Computed values

We ran PBEsol+DMFT on Ir3NiB3 (R-3) and found that its largest lasting moment of a d shell in the paramagnet is 0.051 μB and its largest instantaneous moment of a d shell is 1.047 μB. When a neutral Hf vacancy (site 3 of 3) in Hf3Zr2VN6 (P4mm) (48-atom cell) is calculated with PBEsol+DMFT (remark: not the ground state), the largest lasting moment of a d shell in the paramagnet is 2.407 μB and the largest instantaneous moment of a d shell is 2.689 μB. When a substitutional Al impurity at the In site in La₃RhPt₂In₃ (P31m, #157) (1 in 9) is calculated with PBEsol+DMFT, the largest lasting moment of a d shell in the paramagnet is 0.040 μB and the largest instantaneous moment of a d shell is 1.170 μB. When Zr₂Co₁₂P₇ (P-6, #174) is calculated with PBEsol+DMFT, the largest lasting moment of a d shell in the paramagnet is 0.447 μB and the largest instantaneous moment of a d shell is 1.449 μB. We ran PBEsol+DMFT on Zn substituting for Co in Mn3CoSi4 (R3) (1 in 4) and found that its largest lasting moment of a d shell in the paramagnet is 0.692 μB and its largest instantaneous moment of a d shell is 1.988 μB. When Y2Fe3Al (P63/mmc) is calculated with PBEsol+DMFT, the largest lasting moment of a d shell in the paramagnet is 1.204 μB and the largest instantaneous moment of a d shell is 2.106 μB. When a neutral missing Rb atom in Rb₂KPdF₆ (I4/m, #87) (30-atom cell) is calculated with PBEsol+DMFT, the largest lasting moment of a d shell in the paramagnet is 1.705 μB and the largest instantaneous moment of a d shell is 1.775 μB. When Fe₂PtPdNi₄ (P4/mmm, #123) is calculated with PBEsol+DMFT, the largest lasting moment of a d shell in the paramagnet is 2.766 μB and the largest instantaneous moment of a d shell is 2.916 μB. We ran PBEsol+DMFT on the (010) face of Pd₂Ni₃GeSi₃ (Amm2, #38) (5.4 Å film) and found that its largest lasting moment of a d shell in the paramagnet is 0.098 μB, its largest instantaneous moment of a d shell is 0.987 μB and its mass enhancement of the quasiparticles is 1.208. When a neutral missing Hg atom in HgMnF₆ (R-3, #148) (32-atom cell) is calculated with PBEsol+DMFT, the largest lasting moment of a d shell in the paramagnet is 2.943 μB and the largest instantaneous moment of a d shell is 3.106 μB. We ran PBEsol+DMFT on W3VS7Te (P3m1) and found that its largest lasting moment of a d shell in the paramagnet is 0.673 μB and its largest instantaneous moment of a d shell is 1.924 μB. When Co₃Pt₁₃ (Amm2, #38) is calculated with PBEsol+DMFT, the largest lasting moment of a d shell in the paramagnet is 1.772 μB and the largest instantaneous moment of a d shell is 1.949 μB. We ran PBEsol+DMFT on Ba₃NiGe₂O₈ (P-3m1, #164) and found that its largest lasting moment of a d shell in the paramagnet is 1.887 μB and its largest instantaneous moment of a d shell is 1.918 μB. When a (110) thin film of Fe₄PtNi (about 8 Å thick (on the ordered crystal's own axes)) is calculated with PBEsol+DMFT, the largest lasting moment of a d shell in the paramagnet is 2.621 μB and the largest instantaneous moment of a d shell is 2.829 μB. When a neutral missing Co atom in VMnFeCo (F-43m, #216) (32-atom cell) is calculated with PBEsol+DMFT, the largest lasting moment of a d shell in the paramagnet is 2.336 μB and the largest instantaneous moment of a d shell is 2.937 μB. We ran PBEsol+DMFT on a neutral N vacancy in La2MnAuN (P4/mmm) (30-atom cell) and found that its largest lasting moment of a d shell in the paramagnet is 3.844 μB and its largest instantaneous moment of a d shell is 3.948 μB. When a substitutional Co impurity at the Hf site in OII-HfO₂ (25% Co) is calculated with PBEsol+DMFT, the largest lasting moment of a d shell in the paramagnet is 1.113 μB and the largest instantaneous moment of a d shell is 1.643 μB. We ran PBEsol+DMFT on Ru substituting for Ti (site 1 of 2) in BaTiO3 (C2221) (1 in 6) and found that its largest lasting moment of a d shell in the paramagnet is 1.632 μB and its largest instantaneous moment of a d shell is 2.026 μB. We ran PBEsol+DMFT on CoNi (R-3m, #166) and found that its largest lasting moment of a d shell in the paramagnet is 0.835 μB, its largest instantaneous moment of a d shell is 1.636 μB and its mass enhancement of the quasiparticles is 2.243. We ran PBEsol+DMFT on Ag₄CuAuV₂Te₈ (I-4m2, #119) and found that its largest lasting moment of a d shell in the paramagnet is 0.130 μB and its largest instantaneous moment of a d shell is 1.874 μB. When the (0001) face of Mg₆Ir₂Rh (P-3m1, #164) (8.4 Å film) is calculated with PBEsol+DMFT, the largest lasting moment of a d shell in the paramagnet is 0.039 μB, the largest instantaneous moment of a d shell is 0.890 μB and the mass enhancement of the quasiparticles is 1.015. When H substituting for O (site 1 of 7) in Ba3V4O13 (C2/c) (1 in 26) is calculated with PBEsol+DMFT, the largest lasting moment of a d shell in the paramagnet is 0.461 μB and the largest instantaneous moment of a d shell is 1.552 μB. When the (110) face of Mn₄FePtNi₄ (P4/m, #83) (4.7 Å film) is calculated with PBEsol+DMFT, the largest lasting moment of a d shell in the paramagnet is 3.975 μB and the largest instantaneous moment of a d shell is 4.048 μB. We ran PBEsol+DMFT on Ni₃CuS₈ (R-3, #148) and found that its largest lasting moment of a d shell in the paramagnet is 0.427 μB and its largest instantaneous moment of a d shell is 1.141 μB. We ran PBEsol+DMFT on pseudobrookite-type MgTi₂O₅ and found that its largest lasting moment of a d shell in the paramagnet is 0.045 μB and its largest instantaneous moment of a d shell is 1.166 μB. When FeCoSb₄ (P2/m, #10) is calculated with PBEsol+DMFT, the largest lasting moment of a d shell in the paramagnet is 0.577 μB, the largest instantaneous moment of a d shell is 1.722 μB and the mass enhancement of the quasiparticles is 1.989. When P substituting for S (5-fold site) in CrV2S4 (P-1) (1 in 16) is calculated with PBEsol+DMFT, the largest lasting moment of a d shell in the paramagnet is 2.812 μB and the largest instantaneous moment of a d shell is 3.148 μB. We ran PBEsol+DMFT on a substitutional Ag impurity at the Rh site (site 1 of 2) in La₈Rh₅Co (I-4, #82) (1 in 10) and found that its largest lasting moment of a d shell in the paramagnet is 0.128 μB and its largest instantaneous moment of a d shell is 1.423 μB. We ran PBEsol+DMFT on the (100) face of MnPdNiGa (I-4m2, #119) (3.8 Å film) and found that its largest lasting moment of a d shell in the paramagnet is 4.052 μB and its largest instantaneous moment of a d shell is 4.118 μB. We ran PBEsol+DMFT on FeCo2 (C2/m) and found that its largest lasting moment of a d shell in the paramagnet is 2.169 μB and its largest instantaneous moment of a d shell is 2.537 μB. We ran PBEsol+DMFT on MnAu7 (I4/mmm) and found that its largest lasting moment of a d shell in the paramagnet is 3.901 μB and its largest instantaneous moment of a d shell is 3.970 μB. We ran PBEsol+DMFT on RuAl₂ (Fddd, #70) and found that its largest lasting moment of a d shell in the paramagnet is 0.000 μB and its largest instantaneous moment of a d shell is 1.399 μB.